With r2SCAN+U+V, we obtain for NiMnCl4 in P2_12_12 (element: Ni) an average Hubbard interaction ⟨U⟩ by the linear-response (LR) method at the r2SCAN level of 5.32 eV and a mean extended Hubbard parameter V for metal–ligand pairs (r2SCAN, linear response) of 0.05 eV. With r2SCAN+U+V, we obtain for MnSiN2 in P4_12_12 (element: Mn) an average Hubbard interaction ⟨U⟩ by the linear-response (LR) method at the r2SCAN level of 5.84 eV and a mean extended Hubbard parameter V for metal–ligand pairs (r2SCAN, linear response) of 0.60 eV. With r2SCAN+U+V, we obtain for V8O7F2 in P-3m1 (element: V) an average Hubbard interaction ⟨U⟩ by the linear-response (LR) method at the r2SCAN level of 5.80 eV and a mean extended Hubbard parameter V for metal–ligand pairs (r2SCAN, linear response) of 0.72 eV. With r2SCAN+U+V, we obtain for Mn2(OH)3I in P2_1/m an average Hubbard interaction ⟨U⟩ by the linear-response (LR) method at the r2SCAN level of 5.19 eV and a mean extended Hubbard parameter V for metal–ligand pairs (r2SCAN, linear response) of 0.40 eV. Calculations on corundum-type Co2O3 (element: Co) with r2SCAN+U+V yield an average Hubbard interaction ⟨U⟩ by the linear-response (LR) method at the r2SCAN level of 7.82 eV and a mean extended Hubbard parameter V for metal–ligand pairs (r2SCAN, linear response) of 1.19 eV. With r2SCAN+U+V, we obtain for Fe4B6O13 in I-42m (element: Fe) an average Hubbard interaction ⟨U⟩ by the linear-response (LR) method at the r2SCAN level of 6.36 eV and a mean extended Hubbard parameter V for metal–ligand pairs (r2SCAN, linear response) of 0.97 eV. With r2SCAN+U+V, we obtain for Li2MnFeO4 in P2/m an average Hubbard interaction ⟨U⟩ by the linear-response (LR) method at the r2SCAN level of 4.76 eV and a mean extended Hubbard parameter V for metal–ligand pairs (r2SCAN, linear response) of 0.77 eV. With r2SCAN+U+V, we obtain for tetragonal PdF2 (element: Pd) an average Hubbard interaction ⟨U⟩ by the linear-response (LR) method at the r2SCAN level of 4.75 eV and a mean extended Hubbard parameter V for metal–ligand pairs (r2SCAN, linear response) of 1.09 eV. With r2SCAN+U+V, we obtain for FeSnS3 in Cc (element: Fe) an average Hubbard interaction ⟨U⟩ by the linear-response (LR) method at the r2SCAN level of 6.05 eV and a mean extended Hubbard parameter V for metal–ligand pairs (r2SCAN, linear response) of 0.33 eV. Calculations on RbFeF3 in Cmmm (element: Fe) with r2SCAN+U+V yield an average Hubbard interaction ⟨U⟩ by the linear-response (LR) method at the r2SCAN level of 5.96 eV and a mean extended Hubbard parameter V for metal–ligand pairs (r2SCAN, linear response) of 1.42 eV. Calculations on CoFeF6 in P2/m (element: Co) with r2SCAN+U+V yield an average Hubbard interaction ⟨U⟩ by the linear-response (LR) method at the r2SCAN level of 6.09 eV and a mean extended Hubbard parameter V for metal–ligand pairs (r2SCAN, linear response) of 1.54 eV. With r2SCAN+U+V, we obtain for KNiCl3 in Pm-3m (element: Ni) an average Hubbard interaction ⟨U⟩ by the linear-response (LR) method at the r2SCAN level of 5.93 eV and a mean extended Hubbard parameter V for metal–ligand pairs (r2SCAN, linear response) of 0.40 eV. Calculations on MoCl3 in P-31c (element: Mo) with r2SCAN+U+V yield an average Hubbard interaction ⟨U⟩ by the linear-response (LR) method at the r2SCAN level of 3.37 eV and a mean extended Hubbard parameter V for metal–ligand pairs (r2SCAN, linear response) of 0.31 eV. With r2SCAN+U+V, we obtain for AgTiF6 in P21/c (element: Ag) an average Hubbard interaction ⟨U⟩ by the linear-response (LR) method at the r2SCAN level of 5.05 eV and a mean extended Hubbard parameter V for metal–ligand pairs (r2SCAN, linear response) of 1.19 eV. Calculations on Mn2CrCl6 in Pnnm (element: Cr) with r2SCAN+U+V yield an average Hubbard interaction ⟨U⟩ by the linear-response (LR) method at the r2SCAN level of 5.58 eV and a mean extended Hubbard parameter V for metal–ligand pairs (r2SCAN, linear response) of 0.34 eV. Calculations on NaMnO2 in C2/c (element: Mn) with r2SCAN+U+V yield an average Hubbard interaction ⟨U⟩ by the linear-response (LR) method at the r2SCAN level of 6.19 eV and a mean extended Hubbard parameter V for metal–ligand pairs (r2SCAN, linear response) of 1.06 eV. Calculations on NaMn2InS4 in P-3m1 (element: Mn) with r2SCAN+U+V yield an average Hubbard interaction ⟨U⟩ by the linear-response (LR) method at the r2SCAN level of 5.52 eV and a mean extended Hubbard parameter V for metal–ligand pairs (r2SCAN, linear response) of 0.41 eV. With r2SCAN+U+V, we obtain for MnPdF4 in Pmn2_1 (element: Pd) an average Hubbard interaction ⟨U⟩ by the linear-response (LR) method at the r2SCAN level of 4.57 eV and a mean extended Hubbard parameter V for metal–ligand pairs (r2SCAN, linear response) of 1.09 eV. With r2SCAN+U+V, we obtain for ZrNbI5 in P-1 (element: Nb) an average Hubbard interaction ⟨U⟩ by the linear-response (LR) method at the r2SCAN level of 3.21 eV and a mean extended Hubbard parameter V for metal–ligand pairs (r2SCAN, linear response) of 0.09 eV. With r2SCAN+U+V, we obtain for MnTcF6 in P2/c (element: Mn) an average Hubbard interaction ⟨U⟩ by the linear-response (LR) method at the r2SCAN level of 6.15 eV and a mean extended Hubbard parameter V for metal–ligand pairs (r2SCAN, linear response) of 1.41 eV. Calculations on LiMnRuBr6 in P312 (element: Ru) with r2SCAN+U+V yield an average Hubbard interaction ⟨U⟩ by the linear-response (LR) method at the r2SCAN level of 4.27 eV and a mean extended Hubbard parameter V for metal–ligand pairs (r2SCAN, linear response) of 0.21 eV. Calculations on K2MgCrF6 in P4/mmm (element: Cr) with r2SCAN+U+V yield an average Hubbard interaction ⟨U⟩ by the linear-response (LR) method at the r2SCAN level of 6.14 eV and a mean extended Hubbard parameter V for metal–ligand pairs (r2SCAN, linear response) of 1.49 eV. With r2SCAN+U+V, we obtain for K2NiF5 in P4/mmm (element: Ni) an average Hubbard interaction ⟨U⟩ by the linear-response (LR) method at the r2SCAN level of 6.21 eV and a mean extended Hubbard parameter V for metal–ligand pairs (r2SCAN, linear response) of 1.14 eV. Calculations on CuMn2F6 in C2/m (element: Cu) with r2SCAN+U+V yield an average Hubbard interaction ⟨U⟩ by the linear-response (LR) method at the r2SCAN level of 6.54 eV and a mean extended Hubbard parameter V for metal–ligand pairs (r2SCAN, linear response) of 1.00 eV. Calculations on RbMnBr3 in Pm-3m (element: Mn) with r2SCAN+U+V yield an average Hubbard interaction ⟨U⟩ by the linear-response (LR) method at the r2SCAN level of 4.77 eV and a mean extended Hubbard parameter V for metal–ligand pairs (r2SCAN, linear response) of 0.25 eV. Calculations on FeCr3S6 in R3 (element: Fe) with r2SCAN+U+V yield an average Hubbard interaction ⟨U⟩ by the linear-response (LR) method at the r2SCAN level of 4.94 eV and a mean extended Hubbard parameter V for metal–ligand pairs (r2SCAN, linear response) of 0.42 eV. With r2SCAN+U+V, we obtain for LiFe2F6 in P42nm (element: Fe) an average Hubbard interaction ⟨U⟩ by the linear-response (LR) method at the r2SCAN level of 5.03 eV and a mean extended Hubbard parameter V for metal–ligand pairs (r2SCAN, linear response) of 0.86 eV. With r2SCAN+U+V, we obtain for LiMnCrF6 in P4_2nm (element: Mn) an average Hubbard interaction ⟨U⟩ by the linear-response (LR) method at the r2SCAN level of 5.06 eV and a mean extended Hubbard parameter V for metal–ligand pairs (r2SCAN, linear response) of 1.21 eV. Calculations on Li2Mn3O2F4 in P-4m2 (element: Mn) with r2SCAN+U+V yield an average Hubbard interaction ⟨U⟩ by the linear-response (LR) method at the r2SCAN level of 5.15 eV and a mean extended Hubbard parameter V for metal–ligand pairs (r2SCAN, linear response) of 0.96 eV. With r2SCAN+U+V, we obtain for Cu2Ni2MnF10 in P21/c (element: Cu) an average Hubbard interaction ⟨U⟩ by the linear-response (LR) method at the r2SCAN level of 6.49 eV and a mean extended Hubbard parameter V for metal–ligand pairs (r2SCAN, linear response) of 0.91 eV. With r2SCAN+U+V, we obtain for NiCoF6 in R-3 (element: Co) an average Hubbard interaction ⟨U⟩ by the linear-response (LR) method at the r2SCAN level of 7.39 eV and a mean extended Hubbard parameter V for metal–ligand pairs (r2SCAN, linear response) of 0.98 eV. Calculations on RbPdCrF6 in F-43m (element: Pd) with r2SCAN+U+V yield an average Hubbard interaction ⟨U⟩ by the linear-response (LR) method at the r2SCAN level of 5.00 eV and a mean extended Hubbard parameter V for metal–ligand pairs (r2SCAN, linear response) of 1.43 eV.